DFT results

As measured, CrS (C2/c) has an ordered moment of 3.4 μB (for Cr, 77 K). According to HSEsol, CrS (P63/mmc) (remark: not the ground state) has an electronic density of states near the Fermi level (within about 0.2 eV) of 0.263 states/eV per atom, a spin polarization around the Fermi energy of 98.62 % and a highest spin magnetic moment among all atomic sites of 3.772 μ_B.

According to HSE, RhCu2Mg3 (P4/mmm) has an electronic density of states near the Fermi level (within about 0.2 eV) of 0.271 states/eV per atom.

According to r²SCAN+SOC, Zn2GeSiSb4 (I-42m) has an electronic density of states near the Fermi level (within about 0.2 eV) of 0.061 states/eV per atom.

According to HISS, Ca3Ag2 (Immm) has an electronic density of states near the Fermi level (within about 0.2 eV) of 0.555 states/eV per atom.

At the GGA-PBEsol level, AgCu8 (I4/mmm) ((001) plane strained biaxially by +2.4%, remaining dimensions unchanged) (remark: doubtful: the k-mesh, or the interpolation on it, may be too coarse) shows an electronic density of states near the Fermi level (within about 0.2 eV) of 0.308 states/eV per atom.

At the GGA-PBEsol level, Ba4SnP (P4/mmm) shows an electronic density of states near the Fermi level (within about 0.2 eV) of 0.693 states/eV per atom, a G_Hill of 10.03 GPa, an E_VRH of 26.60 GPa, an elastic stiffness coefficient c11 of 40.15 GPa, an elastic stiffness coefficient c12 of 22.78 GPa and an elastic stiffness coefficient c13 of 12.83 GPa.

According to r²SCAN, BaCuAlSi2 (I-4m2) has an electronic density of states near the Fermi level (within about 0.2 eV) of 0.205 states/eV per atom.

According to r²SCAN, TaPd6Zn (P4/mmm) has an electronic density of states near the Fermi level (within about 0.2 eV) of 0.381 states/eV per atom.

At the OFR2 level, CaNiSn (P4/nmm) shows an electronic density of states near the Fermi level (within about 0.2 eV) of 0.718 states/eV per atom.

At the HISS+SOC level, AlBNP (Pmm2) shows an electronic density of states near the Fermi level (within about 0.2 eV) of 0.131 states/eV per atom.

At the DFT-LDA level, HfPtPdZn (I-4m2) shows an electronic density of states near the Fermi level (within about 0.2 eV) of 0.360 states/eV per atom and an avg. Fermi velocity v_F of 2.717 10⁵ m/s.

At the TM level, SrMgPdGe2 (I-4m2) shows an electronic density of states near the Fermi level (within about 0.2 eV) of 0.336 states/eV per atom.

At the PBEsol+SOC level, BaRuFeSe6 (P312) shows an electronic density of states near the Fermi level (within about 0.2 eV) of 0.574 states/eV per atom, a highest spin magnetic moment among all atomic sites of 1.405 μ_B and a maximum magnitude of the site-projected orbital moment of 0.094 μ_B.

At the r²SCAN+D3(BJ)-ATM level, TiWS2Te2 (P3m1) shows an electronic density of states near the Fermi level (within about 0.2 eV) of 0.277 states/eV per atom.

At the HSE level, Fe3Cu3Sb2As (P-6) (remark: not the ground state) shows an electronic density of states near the Fermi level (within about 0.2 eV) of 0.252 states/eV per atom, a spin polarization around the Fermi energy of 27.64 % and a highest spin magnetic moment among all atomic sites of 3.266 μ_B.

According to MS2, V2Os (P-3m1) has an electronic density of states near the Fermi level (within about 0.2 eV) of 0.535 states/eV per atom.

According to HSE, Tl3BiS4 (I4/mmm) has an electronic density of states near the Fermi level (within about 0.2 eV) of 0.369 states/eV per atom.

At the GGA-PBEsol level, Sb4GaP4As (Imm2) shows an electronic density of states near the Fermi level (within about 0.2 eV) of 0.329 states/eV per atom.

At the MS-PBEl level, HfSe (F-43m) shows an electronic density of states near the Fermi level (within about 0.2 eV) of 1.386 states/eV per atom, an avg. Fermi velocity v_F of 2.956 10⁵ m/s and an E − E(P-6m2) of 893.0 meV atom⁻¹.

According to HLE17, Ti2AlN (P63/mmc) (-2% [1-100] uniaxial strain) has an electronic density of states near the Fermi level (within about 0.2 eV) of 0.507 states/eV per atom.

At the r²SCAN level, TaNi5 (Cmmm) shows an electronic density of states near the Fermi level (within about 0.2 eV) of 0.792 states/eV per atom.

According to DFT-LDA, Sc2ZrAg3 (P4/mmm) (at the lattice parameters of Sc2ZrPd3) has an electronic density of states near the Fermi level (within about 0.2 eV) of 0.910 states/eV per atom.

According to r²SCAN, Mg3Zn2Cu (Cmmm) (at the lattice parameters of Mg3Au2Cu) has an electronic density of states near the Fermi level (within about 0.2 eV) of 0.281 states/eV per atom.

At the WC level, ScCo3B2 (P6/mmm) (+3% axial strain along [11-20] at fixed cross-section) shows an electronic density of states near the Fermi level (within about 0.2 eV) of 0.535 states/eV per atom.

According to r²SCAN, NbCrCo (Imma) (pressurized to 12 GPa) has an electronic density of states near the Fermi level (within about 0.2 eV) of 1.191 states/eV per atom.

At the optPBE-vdW level, alpha-ZrSi (Pnma) shows an electronic density of states near the Fermi level (within about 0.2 eV) of 0.262 states/eV per atom and an E − E(Cmcm) of -0.93 meV atom⁻¹.

At the r²SCAN+rVV10 level, Cu2CrBr6 (R-3) shows an electronic density of states near the Fermi level (within about 0.2 eV) of 0.757 states/eV per atom, a spin polarization around the Fermi energy of -98.83 % and a highest spin magnetic moment among all atomic sites of 2.939 μ_B.

According to HSE, Hf2Zr2As (P-3m1) has an electronic density of states near the Fermi level (within about 0.2 eV) of 0.543 states/eV per atom, a G_Hill of 44.83 GPa, an E_VRH of 117.5 GPa, an elastic stiffness coefficient c11 of 176.2 GPa, an elastic stiffness coefficient c12 of 73.60 GPa and an elastic stiffness coefficient c13 of 64.59 GPa.

At the rVV10 level, TaPd2 (Immm) (-1.5% [001] uniaxial strain) shows an electronic density of states near the Fermi level (within about 0.2 eV) of 0.621 states/eV per atom, an avg. Fermi velocity v_F of 4.987 10⁵ m/s, an energy relative to the unstrained structure of 2.595 meV atom⁻¹ and a uniaxial stress σ (positive in tension) of -3.555 GPa.

According to optB88-vdW, VMnCd (I4mm) has an electronic density of states near the Fermi level (within about 0.2 eV) of 0.465 states/eV per atom and an avg. Fermi velocity v_F of 1.815 10⁵ m/s.

According to LDA (VWN), Zr2Ge (I4/mcm) has an electronic density of states near the Fermi level (within about 0.2 eV) of 0.510 states/eV per atom.

At the r²SCAN+SOC level, IrIn6 (P4/mmm) (remark: doubtful) shows an electronic density of states near the Fermi level (within about 0.2 eV) of 0.476 states/eV per atom.